First-principles data

Q: What does DFT (PBE) give for orthorhombic Sc2AlN3 (Immm) (remark: without LO-TO splitting)?
A: The highest Γ-point phonon frequency is 610 cm-1.